Calculated properties

Crystal & Space group & Case & Theory & Remark & Result \\
\hline
diamond cubic silicon & - & cadmium in an interstitial position (Cd$_{i}$), total magnetization (μB): 1 for q = +1, 0 for q = 0, metastable minimum for q = 0 & r²SCAN & one charge is never the lowest (negative U); such values missed their lab check & E$_{rel}$ (q = +1, from the q = 0 geometry) 0.01 eV; Huang–Rhys factor S for relaxation in charge state +1 from the geometry of charge state 0 0.21; effective phonon energy ħΩ in charge state +1, along the +1/0 configuration coordinate 32 meV; E$_{rel}$ (q = 0, from the q = +1 geometry) 0.01 eV; Huang–Rhys factor S for relaxation in charge state 0 from the geometry of charge state +1 0.20; effective phonon energy ħΩ in charge state 0, along the +1/0 configuration coordinate 32 meV \\
diamond-cubic germanium & Fd$\bar{3}$m, no. 227 & substitutional gold (Au$_{Ge}$), spin state with total moment 0 μB for defect charge -1 and 1 μB for defect charge -2 & HSE & the spin is unsure; such values missed their lab check & E$_{rel}$ (q = -1, from the q = -2 geometry) 0.09 eV; Huang–Rhys factor S for relaxation in charge state -1 from the geometry of charge state -2 7.5; effective phonon energy ħΩ in charge state -1, along the -1/-2 configuration coordinate 11 meV; E$_{rel}$ (q = -2, from the q = -1 geometry) 0.09 eV; Huang–Rhys factor S for relaxation in charge state -2 from the geometry of charge state -1 8.0; effective phonon energy ħΩ in charge state -2, along the -1/-2 configuration coordinate 11 meV \\
monoclinic HZO & Pc, no. 7 & missing zirconium atom (v$_{Zr}$), spin state with total moment 0 μB for defect charge 0 and 1 μB for defect charge -1 & HISS & the same atoms are lower as another defect; a lower electronic state was found; from an extrapolated curve; such values missed their lab check & E$_{rel}$ (q = -1, from the q = 0 geometry) 5.13 eV \\
4H-silicon carbide & P6$_{3}$mc, no. 186 & pair made of phosphorus at the silicon position and hydrogen in an interstitial position (P$_{Si}$–H$_{i}$), at the k site of the Si sublattice, magnetization 0 μB (charge state +2) and 1 μB (charge state +1), metastable geometry in charge state +1 & r²SCAN & one charge is never the lowest (negative U); it has rearranged away from the named sites; the pair isn't bound at some charges; such values missed their lab check & E$_{rel}$ (q = +2, from the q = +1 geometry) 0.75 eV \\